{"compound": "aqueous conversion of [Co(C3H2O4)2(H2O)2]²⁻ (octahedral, quartet, ligand bound by 4 carboxyl O) to [Co(C3H2O4)2(H2O)3]²⁻ (octahedral, quartet, ligand bound by 3 carboxyl O)", "system": "balanced by liquid water; ligand, in any protonation state: malonate", "method": "ωB97M-V/SMD//B3LYP-D4 with no outer waters", "remark": "not checked against measurements", "standard Gibbs energy change (ΔG°, 25 °C) [kJ/mol]": 18.3}